Computed values

formula & space group & case & theory & calculated band-gap energy [eV] & lab value \\
\hline
monoclinic Ag$_{2}$CO$_{3}$ & - & (001)-oriented surface, film thickness 14.8 Å & HSE06@PBE & 2.2 & bulk Ag2CO3 (monoclinic, P21/m): band gap = 2.5 eV \\
ordered Sn$_{0.5}$Ge$_{0.5}$O$_{2}$ & Immm & - & LDA & 0.4 & - \\